Calculated properties

With HSE06, we obtain for a B_Al-B_Al pair in AlN (charge -1, spin 1/2, about C1 symmetry, nucleus: Al with 4 N at 1.89 to 1.92 Å, 3.1 Å from the atom with the most spin) (remark: this charge is never the stable one) a ²⁷Al nuclear quadrupole coupling constant (NQCC) of 2.18 MHz, an EFG asymmetry parameter η of 0.89, a spin density integrated over the atom's Voronoi cell of 0.014 electrons, a s-projected spin magnetization within the atom's PAW sphere of 0.003 electrons, a p-projected spin magnetization within the atom's PAW sphere of 0.003 electrons and an atomic d spin population ρ_d (PAW sphere) of 0.002 electrons.
With HSE06, we obtain for a Tc_Al center in alpha-Al2O3 (R-3c) (charge -1, spin 1/2, about C3 symmetry, nucleus: Al with 6 O at 1.87 to 1.98 Å, 2.65 Å from the atom with the most spin) a ²⁷Al nuclear quadrupole coupling constant (NQCC) of 2.45 MHz, an EFG asymmetry parameter η of 0.00, a spin density integrated over the atom's Voronoi cell of 0.007 electrons, a s-projected spin magnetization within the atom's PAW sphere of -0.001 electrons, a p-projected spin magnetization within the atom's PAW sphere of -0.001 electrons and an atomic d spin population ρ_d (PAW sphere) of 0.002 electrons.